First-principles data

MgFe2CoC (P4/mmm)
functional: r²SCAN
calculated VBM–CBM gap: 0.00 eV